When the reaction iPr-amd* → CH3CH(CH3)NC(CH3)NC(CH3)CH3* + H* on Al/Cu-terminated θ-CuAl2(101) (iPr-amd: N,N'-diisopropylacetamidinate) is calculated with harmonic transition-state theory on optB88-vdW//rev-vdW-DF2 (remark: the same calculation in rev-vdW-DF2 missed its lab check on barriers; the barrier may be too low, as DFT didn't follow the whole path), the log10 k_fwd (s⁻¹) at 200 °C is -0.7, the log10 k_fwd (s⁻¹) at 300 °C is 1.7, the log10 k_fwd (s⁻¹) at 400 °C is 3.3 and the log10(k_rev/s⁻¹) at 300 °C, per site at unit coverages is 4.0.